With LDA, we obtain for vacancy-compensated Pb-doped HfO2 (monoclinic, P21/c) with 3.12% Pb on cation sites and 1.56% vacancies on O sites (fully relaxed Hf31PbO63 supercell, one special quasi-random structure) (remark: not checked against measurements) a relative energy (polar Pca2_1 phase = 0) of -34.7 meV per formula unit.